PtK$_2$O$_2$ in Immm, #71 | r2SCAN | bulk elastic modulus: 63 GPa
PtSmSi in I4$_1$md, #109 | r2SCAN | bulk elastic modulus: 128 GPa
Ba5Al5Pb in P-6m2 | r2SCAN | bulk elastic modulus: 31 GPa
PrRhIn4 in No. 51 | r2SCAN+rVV10 | bulk elastic modulus: 86 GPa